First-principles data

(11$\bar{2}$0)-oriented RbCd$_4$As$_3$ surface (R$\bar{3}$m, no. 166), 8.9 Å thick film by SevenNet-l3i5 (machine-learned potential) => surface energy 0.3 J/m²
MgZr2O5 (Cmcm), (001) surface, 5.2 Å film by PBEsol => ionization potential 5.5 eV